Computed values

ωB97M-V//ωB97X-D3(BJ) predicts that the gas-phase dissociation In(OEt)⁻ → In + OEt⁻ (remark: not checked against measurements) has a dissociation energy at 0 K of 1.93 eV.

r2SCAN+rVV10 predicts that NMe2Pr adsorbed on bare Cu(111) (molecular adsorption, coverage 1.14 nm⁻²) (remark: this method missed its lab check) has an adsorption energy (negative if bound) of -1.15 eV.

RPBE//rev-vdW-DF2 gives the dissociation step *CHC(O)CCO → *CHC(C)O + *CO on the (211) facet of Ir (remark: not checked against measurements) a reaction energy (each species adsorbed separately) of -2.02 eV.

r²SCAN predicts that O_i near the a-HfO2/a-InGaZn4O7 interface (3.1 Å into the amorphous InGaZn4O7 from interface 1, bonded to 1 Ga + 1 In + 2 Zn at charge 0, bonded to 1 Ga + 1 In + 2 Zn at charge -2) (remark: one site in one model; includes a wider rearrangement of the stack; the same calculation in HSE06 missed its lab check) has an effective correlation energy U (charge -1) of -0.11 eV.

RPBE//r2SCAN+rVV10 predicts that the etch step (*Si)2SiF2 + F2(g) → (*Si)SiF3 + *SiF (F2 breaking the Si-Si back bond; once the site has reacted with 1 F2) on Si(111) capped by a monolayer of F, one on each topmost Si (periodic surface cell, 1.15 nm² in area) (remark: not checked against measurements; a ligand bridges two atoms, which the equation doesn't show; an adsorbed atom starts beneath the surface; other bonds change too) has a reaction energy (from the separated reactants to the product) of -5.40 eV.

HSE predicts that a nitrogen vacancy defect (Vac(N)) in 2H-AlN (most stable geometry for each charge state) (remark: the spin is unsure; not checked against measurements) has a change in formation energy at a hydrostatic volume change of -1.5% (charge -1, Fermi level at the valence band top) of 21 meV, a change in formation energy at a hydrostatic volume change of +1.5% (charge -1, Fermi level at the valence band top) of -32 meV, a change in formation energy at -2% biaxial strain in the (001) plane (charge -1, Fermi level at the valence band top) of 3 meV, a change in formation energy at +2% biaxial strain in the (001) plane (charge -1, Fermi level at the valence band top) of -250 meV, a change in formation energy at -1% strain under uniaxial stress along [100] in the most favourable orientation (charge -1, Fermi level at the valence band top) of -31 meV and a change in formation energy at +1% strain under uniaxial stress along [100] in the most favourable orientation (charge -1, Fermi level at the valence band top) of -68 meV.

PBEsol ΔSCF on r2SCAN+rVV10 geometries predicts that a surface O atom (bonded to H, and to Si of the adsorbate; accepting an H bond from O, donating an H bond to O; 0.8 Å above the adsorbate-free surface's top heavy atom) beside reacted SiCl2 (turned into Cl2HOSi (with OH from the slab, on Si)) on α-cristobalite SiO2(101) slab with single (Q3) silanols at a coverage of 4.9 nm⁻² (surface concentration Γ = 0.61 nm⁻²) (remark: its lab check passed, but had no case like this; other products may be lower) has a core-level O 1s binding energy (from the vacuum level of the adsorbate-free surface, calibrated to one measured line) of 538.20 eV and a core-level O 1s binding-energy shift (relative to the substrate's own line) of 0.26 eV.

RPBE//rev-vdW-DF2 predicts that the splitting of SiBr2CH3* into CH3* and SiBr2* on the tetragonal MoSi2(112) surface with silicon as the outermost layer (remark: not checked against measurements) has a reaction energy (each species adsorbed separately) of -0.01 eV.

ωB97X-D3(BJ) predicts that the pre-reactive complex for the oxidative addition reaction Ru(CO)4 + HI → RuHI(CO)4 in the gas phase (spin multiplicity 1) has an entropy at 298 K and 1 bar relative to the separated reactants of -137.8 J/(mol K) and a total Hirshfeld charge on the first reactant's atoms of -0.16 e.

scalar-relativistic ωB97M-V gives a single gas-phase pair of neutral Mg and Pb atoms (lowest electronic state found, classical scattering, repulsive part of the potential, vs. center-of-mass energy) (remark: not checked against measurements) a momentum-transfer cross section (at 100 eV) of 4.14 Å², a momentum-transfer cross section (at 300 eV) of 2.51 Å², a momentum-transfer cross section (at 1000 eV) of 1.28 Å² and a momentum-transfer cross section (at 3000 eV) of 0.637 Å².

ωB97M-V//ωB97X-D3(BJ) predicts that gaseous WO2 (name: tungsten dioxide) (remark: spin-contaminated) has a ground-state spin multiplicity of 1.

transition-state theory on optB88-vdW//r2SCAN+rVV10 gives MoCl5 adsorbed on a full inhibitor layer of methanethiol (bound by MeSH + OH* → CH3S* + H2O; 4.5 per nm²), less one molecule per cell, on a-Al2O3 slab with 7.2 surface OH per nm² (in-plane cell area 1.11 nm², pressure of the gas 10 Pa) (remark: not checked against measurements; one patch of a glass that a learned potential made; the slab has a lower form; with estimated vibrations) a log10 of the equilibrium fractional coverage by the intact molecule, ignoring reactions (400 °C) of -2.9.

HSE06-D3(BJ)//r2SCAN+rVV10 predicts that H2 adsorbed on amorphous HfO2 with 6.7 OH per nm², carrying the product of Ru(tmm)(CO)3 → Ru(tmm)(CO)2* + CO (1.19 nm² cell) (remark: not checked against measurements; one patch of a glass that a learned potential made) has a molecular adsorption energy (negative if bound) of -0.16 eV.

B2GP-PLYP-D3(BJ)//ωB97X-D3(BJ) predicts that the Bi⁺ + S⁻ ion-pair channel in gas-phase electron–BiS collisions (remark: not checked against measurements; an atom's spin-orbit lowering may be too small) has a thermochemical threshold energy at 0 K of 8.49 eV.

ωB97M-V without VV10//ωB97X-D3(BJ) predicts that gaseous SnCl2(OEt) (name: dichloro(ethoxo)tin) (remark: not checked against measurements) has a mean static electronic polarizability of 15.0 Å³.

transition-state theory on HSE06//r2SCAN+rVV10 with r2SCAN+rVV10's prefactor predicts that a single Ru adatom on bare MgO(100) (remark: the same calculation in r2SCAN+rVV10 missed its lab check on barriers; assumes that the spin changes freely along the path) has a rate per path of hopping in the easiest direction (25 °C) of 9.9e+07 s⁻¹, a rate per path of hopping in the easiest direction (100 °C) of 7.3e+08 s⁻¹, a rate per path of hopping in the easiest direction (250 °C) of 7.2e+09 s⁻¹ and a rate per path of hopping in the easiest direction (400 °C) of 2.5e+10 s⁻¹.

ωB97M-V//ωB97X-D3(BJ) predicts that gaseous SnMe(NMe2) (name: (dimethylamido)(methyl)tin) has a Sn 5p share of the extra electron's orbital in the relaxed anion of 89 %, a N 2p share of the extra electron's orbital in the relaxed anion of 5 % and a root-mean-square radius of the extra electron's orbital in the relaxed anion of 2.4 Å.

B2GP-PLYP-D3(BJ)//ωB97X-D3(BJ) gives the formation of the RuF3⁺/O⁻ ion pair in electron collisions with free RuOF3 molecules (remark: not checked against measurements; a ground state's spin is unsure) a thermochemical threshold energy at 0 K of 13.48 eV.

transition-state theory on r2SCAN+rVV10 (no better than guessing on published processes) predicts that the initial uptake of TiCl4 with no inhibitor on clean TiN(100) vs. a-TiO2 with 4.1 OH/nm² (at 10 Pa precursor) (remark: this method missed its lab check on sticking probabilities; first steps on ideal surfaces, not a film's selectivity; one patch of a glass that a learned potential made; this approach missed its lab check on selectivity; uptake on TiN(100) may be too high; uptake on TiO2 may be too high) has a log10 of the uptake rate on TiN(100) over that on TiO2 (150 °C) of 0.0, a log10 of the uptake rate on TiN(100) over that on TiO2 (250 °C) of 0.0 and a log10 of the uptake rate on TiN(100) over that on TiO2 (350 °C) of 0.0.

r2SCAN+rVV10 gives wurtzite AlN containing 16.7 at.% lanthanum relative to total cations (uniform switching path through layered-hexagonal, (0001) film, ε_biax = -1%, one quasirandom Al40La8N48 cell) a mean travel of the anions relative to the cations of 1.259 Å and an effective charge of an anion over its travel of -2.93 e.

RPBE//rev-vdW-DF2 predicts that NO on Al-terminated RuAl(100) (remark: the same calculation in rev-vdW-DF2 missed its lab check) has an adsorption energy (negative if bound) of -2.51 eV and a formation energy (against NH3(g), H2O(g) and H2(g)) of 1.59 eV.

LAK on r2SCAN geometries predicts that an In atom (bonded to 5 O; 2.92 Å from the defect) at an O vacancy (charge 0; the missing O was bonded to 1 In and 2 Ga; nearest metals Ga at 1.7 Å, Ga at 1.7 Å, In at 2.5 Å, In at 2.9 Å and Ga at 3.2 Å) in amorphous In-Ga-O with In:Ga = 1:1 (remark: such values missed their lab check, which had only other elements; a learned potential made the glass) has a quadrupole coupling C_Q of ¹¹⁵In of -213 MHz.

scalar-relativistic r2SCAN predicts that a single gas-phase pair of neutral Y and Re atoms (for the lowest-energy unrestricted determinant found) has an expectation value of S² (1.4 Å apart) of 0.00, an expectation value of S² (1.5 Å apart) of 0.00, an expectation value of S² (1.6 Å apart) of 0.00, an expectation value of S² (1.8 Å apart) of 2.02, an expectation value of S² (2 Å apart) of 2.24 and an expectation value of S² (2.2 Å apart) of 2.34.

RPBE ΔSCF on r2SCAN+rVV10 geometries gives a Zn atom (in C2H5Zn; bonded to C, and to 3 Al of the surface) of reacted ZnEt2 (split into C2H5Zn (on Al) and C2H5 (on Al)) on bare Al(111) (coverage 0.91 per nm²) (remark: its lab check passed, but had no case like this; its calibration, in a metal, may not carry over; other products may be lower) a core-level Zn 2p3/2 binding energy (from the Fermi level, calibrated to one measured line) of 1021.41 eV.

harmonic transition-state theory on r2SCAN+rVV10//rev-vdW-DF2 gives the reaction AlH3(N(CH3)3)* → AlH2(N(CH3)3)* + H* on Al-terminated θ-CuAl2(001) precovered with 2.2 dmap per nm² (1.83 nm² cell, dmap: 1-dimethylamino-2-propoxide) (remark: the same calculation in rev-vdW-DF2 missed its lab check on clean surfaces' barriers; the saddle has no imaginary mode on a rigid slab; the surface itself rearranges; may be too fast, as any rise to the separated fragments isn't counted) a log10 of the reaction probability per collision from the gas (300 °C, if the layer doesn't block it) of -0.7.

ωB97M-V//r2SCAN+rVV10 gives atomic Cl adsorbed on hydroxylated hexagonal La2O3(0001), with 10.0 OH per nm² (at an adsorbate coverage of 0.83 per square nanometre) (remark: not checked against measurements; one of several forms of this termination; the surface is metastable, as it has a lower form) an adsorption energy (negative if bound) of -2.12 eV and an adsorption energy (against half a free Cl2 molecule) of -0.87 eV.

r2SCAN ΔSCF predicts that an In atom (neighbours O at 2.10, 2.11, 2.12, 2.12 and 2.29 Å; nearest metal Ga at 3.33 Å; 2.24 Å from the defect) at an O vacancy (charge +2; the missing O was bonded to 3 In and 1 Ga; nearest metals In at 2.0 Å, In at 2.2 Å, Ga at 2.8 Å, In at 2.8 Å and In at 3.5 Å) in melt-quenched amorphous InGaZnO4 (quench rate 270 K/ps) (remark: not checked against measurements; a learned potential made the glass; the structure isn't a minimum in HSE06; includes a lasting rearrangement of the glass; without the cell's charged background, about 0.2 eV higher per unit of positive charge) has a core-level In 3d binding-energy shift (relative to its element's mean in the defect-free film) of 0.18 eV.

GGA-PBEsol predicts that a carbon vacancy defect (Vac(C)) in cubic CTi (remark: not checked against measurements) has an isotropic principal value of the elastic dipole (positive if it expands the crystal) of 1.0 eV.

rev-vdW-DF2 gives δ-Ni2Si(100) slab (cell axes b < a < c) with Ni termination and a CHC adsorbate layer (slab area 1.05 × 10⁻¹⁴ cm² per cell) (remark: not checked against measurements; the surface itself rearranges; at best metastable in rev-vdW-DF2) a mean formation energy per adsorbate (11.5 per nm², against CH4(g) and H2(g)) of 4.12 eV.

ωB97M-V/SMD//B3LYP-D4 predicts that the wet-etch step in which aqueous F⁻ breaks the Ge-Si bond of the SiGe cluster model Ge(OH)2F-SiH3 (associative attack at 1 molar etchant, with 3 more water molecules included explicitly) (remark: this method missed its lab check) has an electronic energy of the reactant complex relative to the separated reactants of -55.0 kJ/mol, an electronic energy of the first transition state relative to the separated reactants (Ge-F forms) of -60.1 kJ/mol, an electronic energy of the first intermediate relative to the separated reactants (adduct) of -74.0 kJ/mol, an electronic energy of the second transition state relative to the separated reactants (Ge-Si breaks) of 87.9 kJ/mol, an electronic energy of the second intermediate relative to the separated reactants (with the bond broken and a new group on the center) of 86.4 kJ/mol and an electronic energy of the third transition state relative to the separated reactants (H transfer) of 94.6 kJ/mol.

transition-state theory on r2SCAN+rVV10 predicts that NH3 adsorbed on a full inhibitor layer of acetic acid (bound by AcOH → C2H3O2* + ½ H2; 7.6 per nm²) on bare Ru(0001) (1.57 nm² cell) (remark: this method missed its lab check on layers' densities and losses; includes a rearrangement of the surface) has a Arrhenius activation energy of molecular desorption (250 °C) of 0.49 eV, a log10 of the prefactor of molecular desorption in s⁻¹ (250 °C) of 17.7, a log10 of the rate constant of molecular desorption in s⁻¹ (150 °C) of 11.8 and a log10 of the rate constant of molecular desorption in s⁻¹ (250 °C) of 12.9.

B2GP-PLYP-D3(BJ)//ωB97X-D3(BJ) predicts that Co(CO)2(g) dissociating to Co(CO)(g) and CO(g) (remark: not checked against measurements; the double hybrid and the other functionals disagree; spin-contaminated) has a bond dissociation energy at 0 K of 2.83 eV.